When In substituting for Al (site 6 of 9) in Pt4Cu2Al9 in P3m1 (1 in 27) is calculated with r2SCAN, the substitution energy is 0.81 eV. When As substituting for S (site 5 of 5) in Zr4S5SeTe2 in Pm (1 in 15) is calculated with PET-OMAD-S (machine-learned potential) (remark: doubtful: it includes the strain energy of another functional's geometry), the substitution energy is 2.00 eV. When a scandium atom occupying a hafnium lattice site (ScHf) in Hf2Ge in I4/mcm (1 in 16) is calculated with SOGGA (remark: doubtful: it includes the strain energy of another functional's geometry), the substitution energy is 0.30 eV. When a cobalt atom occupying a platinum lattice site (CoPt) (next to 5 Al and 7 Pt) in Al3Pt5 in Pbam (1 in 20) is calculated with r2SCAN, the substitution energy is 1.07 eV.